We ran r²SCAN on a Ga atom (neighbours O at 1.86, 1.86 and 1.87 Å; H at 1.56 Å; nearest metal Ga at 2.96 Å; 1.56 Å from the defect) at an O vacancy holding one H (charge +1; as H on metal; the missing O was bonded to 3 Ga; nearest metals Ga at 1.9 Å, Ga at 2.2 Å, Ga at 2.2 Å, Ga at 3.2 Å and Ga at 3.4 Å) in a-Ga₂O₃ (remark: such values missed their lab check; a learned potential made the glass) and found that its ⁷¹Ga quadrupole coupling constant (C_Q) is 33.1 MHz and its quadrupolar asymmetry parameter ηQ is 0.55.
When an ordered monolayer of the amine C8H19N (R-NH2 → RNH2*, R = octyl) on bare WC(0001), ending in W (4.55 molecules per nm², 1 per cell) is calculated with r²SCAN+rVV10 on rev-vdW-DF2 geometries (remark: this kind of calculation missed its lab check; such changes were mostly too negative), the work function difference (coated minus uncoated) is -2.95 eV.